Simulation summary

We ran PBE+U on V₂MgF₁₂ (I-42d) and found that its volume per atom is 15.1 A^3/atom.
We ran LDA on Cu₃PdMg₄ (P4/mmm) and found that its near-Fermi-level density of states (DOS, window half-width ≈ 0.2 eV) is 0.317 states/eV per atom.